{"compound": "Ba4Sb2O9", "space_group": "P63/m, no. 176", "method": "r²SCAN", "electrons per atom (filled shells, Ba 5p)": 5.9, "band centre from the valence band top (filled shells, Ba 5p) [eV]": -10.47, "electrons per atom (filled shells, Sb 5s)": 0.7, "band centre from the valence band top (filled shells, Sb 5s) [eV]": -6.83, "electrons per atom (filled shells, Sb 5p)": 1.1, "band centre from the valence band top (filled shells, Sb 5p) [eV]": -3.57}
{"compound": "cesium manganese fluoride (Cs2MnF6)", "space_group": "Fm-3m, no. 225", "method": "r2SCAN+U", "elastic constant (C11) [GPa]": 28.1, "elastic constant (C12) [GPa]": 14.2, "elastic constant (C44) [GPa]": 7.4}
{"compound": "AgCrSnCl6", "space_group": "P312", "method": "r2SCAN+U+rVV10", "mean Bader charge (Ag) [e]": 0.63, "mean Bader charge (Cr) [e]": 1.66, "mean Bader charge (Sn) [e]": 1.41, "mean Bader charge (Cl) [e]": -0.62}
{"compound": "Rh-Ni-Al compound Rh2NiAl", "space_group": "P4/mmm, no. 123", "method": "r²SCAN", "plasma frequency [eV]": 2.88, "rms Fermi velocity [×10⁵ m/s]": 2.04, "resistivity times mean free path [×10⁻¹⁶ Ω m²]": 15.1, "lowest plasma frequency [eV]": 2.37, "highest plasma frequency [eV]": 3.10, "resistivity times mean free path along best axis [×10⁻¹⁶ Ω m²]": 13.4}
{"compound": "rubidium bismuth sulfide (RbBiS2)", "space_group": "R3m, no. 160", "method": "r2SCAN+rVV10 shifted to the HSE06 gap", "refractive index at long wavelengths": 2.71, "electronic permittivity": 7.35, "refractive index at 589 nm": 3.01, "birefringence at long wavelengths": 0.218, "birefringence at 589 nm": 0.328, "onset of direct absorption at 1 per μm [eV]": 2.69}
{"compound": "barium zirconium iridium oxide (Ba2ZrIrO6)", "space_group": "Fm-3m, no. 225", "method": "r²SCAN", "log moment slope with log volume": 0.14, "hydrostatic bulk modulus [GPa]": 179}
{"compound": "PbMo2O5(SeO3)2", "space_group": "P-1, no. 2", "method": "r2SCAN+rVV10", "mean Bader basin volume (Pb) [Å³]": 21.5, "mean Bader basin volume (Mo) [Å³]": 9.3, "mean Bader basin volume (Se) [Å³]": 14.8, "mean Bader basin volume (O) [Å³]": 14.6}
{"compound": "Ni2Pt4Cu5", "space_group": "P2/m", "method": "r²SCAN", "sizes of spin moments (with spin-orbit coupling, Ni) [μB]": 0.89}
{"compound": "Y-Sn-Bi compound Y2SnBi", "space_group": "Cmcm, no. 63", "method": "r2SCAN+rVV10", "mean interband ε2 from 800 to 2500 nm": 16}
{"compound": "rhodium selenide (Rh3Se4)", "space_group": "C2/m, no. 12", "method": "r²SCAN", "states at the Fermi level per eV per atom of its element (Rh 4d)": 0.45, "states at the Fermi level per eV per atom of its element (Se 4p)": 0.24}
{"compound": "Ca2Rh3In", "space_group": "R-3m", "method": "r²SCAN", "states at the Fermi level per eV per atom of its element (Ca 3d)": 0.14, "states at the Fermi level per eV per atom of its element (Rh 4d)": 0.70, "states at the Fermi level per eV per atom of its element (In 5s)": 0.056, "states at the Fermi level per eV per atom of its element (In 5p)": 0.35}
{"compound": "Hf-Ti-Ni-Rh compound HfTiNiRh", "space_group": "F-43m, no. 216", "method": "r²SCAN", "absorption of a small sphere in water (400 to 700 nm) [μm²/μm³]": 16, "absorption of a small sphere in water (700 to 1350 nm) [μm²/μm³]": 6.7}
{"compound": "scandium zirconium rhodium boride (Sc2ZrRh5B2)", "space_group": "P4/mbm, no. 127", "method": "r²SCAN", "resistivity times mean free path along worst axis [×10⁻¹⁶ Ω m²]": 123}
{"compound": "BaS4O13", "space_group": "C2/c", "method": "r2SCAN + spin-orbit coupling", "valence spin splitting [meV]": 0.00, "valence spin splitting coefficient α [eV Å]": 0.00, "conduction spin splitting [meV]": 0.00, "conduction spin splitting coefficient α [eV Å]": 0.00}
{"compound": "yttrium chromium oxide (YCrO3)", "space_group": "C2/c, no. 15", "method": "r2SCAN+U", "mean electron effective mass [m_e]": 1.20}
{"compound": "rubidium calcium bromide (Rb4Ca3Br10)", "space_group": "I4/mmm, no. 139", "method": "r2SCAN+rVV10", "gap slope with pressure [meV/GPa]": 103, "theoretical gap slope with log volume [eV]": -2.13, "theoretical least direct gap slope with log volume [eV]": -2.64, "hydrostatic bulk modulus [GPa]": 20.7}
{"compound": "vanadium oxide (VO)", "space_group": "Pmmn, no. 59", "method": "r2SCAN+U", "net magnetic moment [μB/atom]": 0.0}
{"compound": "Ta-W compound Ta3W13", "space_group": "Amm2, no. 38", "method": "r²SCAN", "plasma frequency [eV]": 6.00, "rms Fermi velocity [×10⁵ m/s]": 8.15, "resistivity times mean free path [×10⁻¹⁶ Ω m²]": 12.8, "lowest plasma frequency [eV]": 5.95, "highest plasma frequency [eV]": 6.04, "resistivity times mean free path along best axis [×10⁻¹⁶ Ω m²]": 12.6}
{"compound": "nickel germanide (NiGe)", "space_group": "C2/m, no. 12", "method": "r²SCAN", "reflectance (450 nm) [%]": 44, "reflectance (550 nm) [%]": 52, "reflectance (633 nm) [%]": 55, "reflectance (650 nm) [%]": 56}
{"compound": "GaAlTeO6", "space_group": "P42nm, no. 102", "method": "HSE06", "theoretical least direct gap [eV]": 3.69, "theoretical band gap with spin-orbit coupling [eV]": 3.70, "theoretical least direct gap with spin-orbit coupling [eV]": 3.70}
{"compound": "strontium lanthanum palladium silicide (SrLaPd4Si4)", "space_group": "P4/mmm, no. 123", "method": "r²SCAN", "unscreened plasma energy of free electrons [eV]": 4.84, "least unscreened plasma energy over polarisations [eV]": 4.64, "lowest plasmon [eV]": 14.15, "plasmonic quality −ε1/ε2 at 633 nm": 0.74, "sunlight absorbed by an opaque piece [%]": 39, "daylight through a 10 nm film [%]": 51}
{"compound": "Ca-Pt-Ga-Sn compound CaPt2GaSn", "space_group": "P4/nmm, no. 129", "method": "r²SCAN", "mean Bader basin volume (Ca) [Å³]": 14.2, "mean Bader basin volume (Pt) [Å³]": 26.1, "mean Bader basin volume (Ga) [Å³]": 14.9, "mean Bader basin volume (Sn) [Å³]": 21.0}
{"compound": "zirconium titanium gallium antimonide (Zr3Ti3GaSb2)", "space_group": "P-62m, no. 189", "method": "r²SCAN", "shear modulus [GPa]": 70.3, "Young's modulus [GPa]": 177, "Poisson ratio": 0.26, "density [g/cm³]": 6.77, "hydrostatic bulk modulus [GPa]": 123, "universal anisotropy index": 0.16}
{"compound": "CaY2Zn6", "space_group": "P6/mmm", "method": "r²SCAN", "mean Bader charge (Ca) [e]": 1.36, "mean Bader charge (Y) [e]": 1.63, "mean Bader charge (Zn) [e]": -0.77}